DFT results

compound & symmetry & case & theory & remark & result & lab value \\
\hline
hexagonal Nb5Ta & P-62m & - & LAK & - & D(E) averaged from about 0.2 eV below to about 0.2 eV above EF 1.264 states/eV per atom & - \\
tetragonal USbS & I4/mmm & - & N12 & - & D(E) averaged from about 0.2 eV below to about 0.2 eV above EF 1.751 states/eV per atom; spin polarisation in the vicinity of the Fermi level 80.95 %; maximum local spin moment 2.503 μB & - \\
Zr6Ge2N & P-31m & +2% biaxial strain in the (11-20) plane & r2SCAN & - & D(E) averaged from about 0.2 eV below to about 0.2 eV above EF 0.789 states/eV per atom; energy relative to the unstrained structure 7.040 meV atom⁻¹; average in-plane normal stress (+ tensile, − compressive) 2.834 GPa & - \\
BaMn2Sn2 & I4/mmm & - & PBEsol+SOC & - & D(E) averaged from about 0.2 eV below to about 0.2 eV above EF 0.407 states/eV per atom; maximum local spin moment 3.502 μB; maximum absolute site-resolved orbital moment m_orb 0.029 μB & - \\
Bi2Te3-type In2Te3 & - & external pressure of 2 GPa & rVV10 & - & D(E) averaged from about 0.2 eV below to about 0.2 eV above EF 0.300 states/eV per atom & - \\
Cr3Pd4 & I4/mmm & - & PBEsol & doubtful & D(E) averaged from about 0.2 eV below to about 0.2 eV above EF 1.294 states/eV per atom & - \\
orthorhombic TaCoNiAl5 & Pmm2 & keeping the TaNbNiAl5 lattice & PBEsol & - & D(E) averaged from about 0.2 eV below to about 0.2 eV above EF 0.508 states/eV per atom; G_Hill 57.97 GPa; modulus of elasticity (Hill average) 145.0 GPa; VRH Poisson's ratio 0.251; longitudinal acoustic velocity (polycrystalline average) 5.405 km s⁻¹; isotropic aggregate VS 3.118 km s⁻¹ & - \\
tetragonal HfTi5Sn4 & P4/m & (001) in-plane biaxial strain of +1.5% & revTPSS & - & D(E) averaged from about 0.2 eV below to about 0.2 eV above EF 0.914 states/eV per atom & - \\
tetragonal Ba2Au3In4Ga & P-4m2 & (100) biaxial strain, ε∥ = -1.5%, ε⊥ = 0 & r2SCAN & - & D(E) averaged from about 0.2 eV below to about 0.2 eV above EF 0.490 states/eV per atom; average in-plane normal stress (+ tensile, − compressive) -2.225 GPa & - \\
orthorhombic Ru2Ir3Co & Amm2 & under uniaxial strain of +2% in the [100] direction & rSCAN & - & D(E) averaged from about 0.2 eV below to about 0.2 eV above EF 0.943 states/eV per atom; spin polarisation in the vicinity of the Fermi level 4.04 %; maximum local spin moment 1.844 μB & - \\
CrTi3C2N2 & P3m1 & - & TASK & - & D(E) averaged from about 0.2 eV below to about 0.2 eV above EF 0.623 states/eV per atom & - \\
trigonal Zr3NbAl2C2 & P3m1 & - & PBEsol & - & D(E) averaged from about 0.2 eV below to about 0.2 eV above EF 0.377 states/eV per atom & - \\
hexagonal WC & P63/mmc & - & LDA & - & D(E) averaged from about 0.2 eV below to about 0.2 eV above EF 0.278 states/eV per atom; G_Hill 274.7 GPa; modulus of elasticity (Hill average) 677.0 GPa; total energy with respect to the WC structure type 208.7 meV atom⁻¹; VRH Poisson's ratio 0.232; longitudinal acoustic velocity (polycrystalline average) 7.039 km s⁻¹ & WC (P-6m2): Young's modulus 695 GPa, Poisson's ratio 0.22 (298 K), longitudinal speed of sound 7.04 km/s (ceramic, hot-pressed, 2.8 wt% W2C, about 1% porosity); WC (hexagonal, P-6m2): shear modulus 282 GPa \\
GeSi7C2 & Imm2 & at 1.5 GPa & r2SCAN & - & D(E) averaged from about 0.2 eV below to about 0.2 eV above EF 0.054 states/eV per atom & - \\
tetragonal IrCo3Ag3Cu & P-4m2 & - & PBEsol & - & D(E) averaged from about 0.2 eV below to about 0.2 eV above EF 1.065 states/eV per atom; spin polarisation in the vicinity of the Fermi level -65.86 %; maximum local spin moment 1.793 μB; magnetocrystalline anisotropy energy per unit volume (positive values favor an easy axis) 0.870 MJ/m³; orbital moment of the most magnetic element 0.087 μB & - \\
Mg4Pd3Cd & R-3m & - & HSE06 & - & D(E) averaged from about 0.2 eV below to about 0.2 eV above EF 0.293 states/eV per atom & - \\
monoclinic RuAgCu2 & P2/m & - & r2SCAN & - & D(E) averaged from about 0.2 eV below to about 0.2 eV above EF 0.390 states/eV per atom; ⟨vF⟩ 5.326 10⁵ m/s & - \\
rhombohedral Ag2O & R-3m & (0001) biaxial strain, ε∥ = +3.6%, ε⊥ = 0 & SOGGA11 & - & D(E) averaged from about 0.2 eV below to about 0.2 eV above EF 0.723 states/eV per atom; energy relative to the unstrained structure 11.54 meV atom⁻¹; average in-plane normal stress (+ tensile, − compressive) 4.013 GPa & - \\
monoclinic Mo5Ru3Ni2 & Cm & external pressure of 10 GPa & LDA & - & D(E) averaged from about 0.2 eV below to about 0.2 eV above EF 0.924 states/eV per atom & - \\
CoPd2PtNi4 & P4/mmm & - & PBEsol & - & D(E) averaged from about 0.2 eV below to about 0.2 eV above EF 1.437 states/eV per atom; spin polarisation in the vicinity of the Fermi level -69.73 %; maximum local spin moment 1.911 μB; orbital moment of the most magnetic element 0.093 μB; G_Hill 95.32 GPa; modulus of elasticity (Hill average) 250.7 GPa & - \\
hexagonal Ni2In & - & - & AM05 & - & D(E) averaged from about 0.2 eV below to about 0.2 eV above EF 0.691 states/eV per atom & - \\
rhombohedral NiCuO6 & R-3 & - & LDA & - & D(E) averaged from about 0.2 eV below to about 0.2 eV above EF 0.840 states/eV per atom & - \\
rhombohedral Al3Se2 & R-3m & - & HSE06 & - & D(E) averaged from about 0.2 eV below to about 0.2 eV above EF 0.238 states/eV per atom & - \\
tetragonal WAl8 & I4/mmm & (001) in-plane biaxial strain of +1% & LDA & - & D(E) averaged from about 0.2 eV below to about 0.2 eV above EF 0.478 states/eV per atom; energy relative to the unstrained structure 1.690 meV atom⁻¹; average in-plane normal stress (+ tensile, − compressive) 1.623 GPa & - \\
Rh5TlAl4 & P4/mmm & - & r2SCAN & - & D(E) averaged from about 0.2 eV below to about 0.2 eV above EF 0.257 states/eV per atom & - \\
cubic Ir7Ga & Fm-3m & - & rMS-RPBEl & doubtful & D(E) averaged from about 0.2 eV below to about 0.2 eV above EF 0.784 states/eV per atom & - \\
tetragonal Y2BiO2 & I4/mmm & under uniaxial strain of +1.2% in the [100] direction & PBEsol & - & D(E) averaged from about 0.2 eV below to about 0.2 eV above EF 0.122 states/eV per atom; energy relative to the unstrained structure 0.709 meV atom⁻¹; σ_uniaxial (tensile > 0) 0.945 GPa & - \\
orthorhombic NiCo2Sn2 & Pmma & - & PBEsol & - & D(E) averaged from about 0.2 eV below to about 0.2 eV above EF 0.748 states/eV per atom; spin polarisation in the vicinity of the Fermi level -9.53 %; maximum local spin moment 0.398 μB & - \\
tetragonal PrCuAl3 & I4mm & - & PBEsol & - & D(E) averaged from about 0.2 eV below to about 0.2 eV above EF 1.817 states/eV per atom; spin polarisation in the vicinity of the Fermi level 82.32 %; maximum local spin moment 2.014 μB & - \\
tetragonal Co3Pt & I4/mmm & - & mBEEF & - & D(E) averaged from about 0.2 eV below to about 0.2 eV above EF 0.686 states/eV per atom; spin polarisation in the vicinity of the Fermi level -61.05 %; maximum local spin moment 1.988 μB & - \\
tetragonal Ta2Ru4CoNi & P4/mmm & -3% uniaxial deformation along [001], cell otherwise fixed & r²SCAN+rVV10 & - & D(E) averaged from about 0.2 eV below to about 0.2 eV above EF 0.939 states/eV per atom & - \\
tetragonal Mn3Ta5 & P4/mmm & - & BLYP & - & D(E) averaged from about 0.2 eV below to about 0.2 eV above EF 0.395 states/eV per atom & - \\